formula	method	remark	result
a single Si adatom on Al(110)	RPBE	the same calculation in r2SCAN+rVV10 missed its lab check on barriers	E$_d$ (hopping, easiest direction) 0.741 eV; hopping barrier in the direction with the second-lowest diffusion barrier 0.808 eV; surface exchange barrier 0.813 eV
single W adatom on the Cu(111) surface whose outermost layer is one-quarter Ag	GGA-PBEsol	not checked against measurements; the added element's arrangement is assumed	E$_d$ (hopping, easiest direction) 0.509 eV; surface exchange barrier 0.776 eV